Simulation summary

Within r2SCAN meta-GGA, La3RhPt [P21/m] is found to have an electrons per atom (filled shells, La 5d) of 2.1, a band centre from the Fermi level (filled shells, La 5d) of -2.10 eV, an electrons per atom (filled shells, La 4f) of 0.2, a band centre from the Fermi level (filled shells, La 4f) of -2.26 eV, an electrons per atom (filled shells, Rh 4d) of 8.3 and a band centre from the Fermi level (filled shells, Rh 4d) of -2.71 eV.

AuNi<sub>2</sub>CoN [P4/mmm, tetragonal] was studied in r2SCAN meta-GGA, where its quadrupole coupling size (Ni) equals 20.1 MHz, its highest NQR line (Ni) equals 10.6 MHz, its field gradient Vzz (N) equals -1.32 ×10²¹ V/m², its field gradient's asymmetry (N) equals 0.00, its quadrupole coupling size (N) equals 0.653 MHz and its highest NQR line (N) equals 0.490 MHz.